Computed values

formula; space group; system; theory; S at carrier concentration 1e+18 cm⁻³ and T = 900 K [μV K⁻¹]; S at carrier concentration 1e+19 cm⁻³ and T = 900 K [μV K⁻¹]; S at carrier concentration 1e+20 cm⁻³ and T = 900 K [μV K⁻¹]; S at carrier concentration 1e+21 cm⁻³ and T = 900 K [μV K⁻¹]
Ba5Bi2O2; C2/m; electrons; HSE06 + SOC; -630; -481; -288; -123